DFT results

At the LDA level, a perovskite cell of 8 SrZrO₃ units with 6 of its strontium atoms replaced by barium (single SQS, relaxed to zero stress) (remark: not checked against measurements) shows an energy relative to 0.25 perovskite SrZrO3 + 0.75 perovskite BaZrO3 of 43.3 meV per formula unit.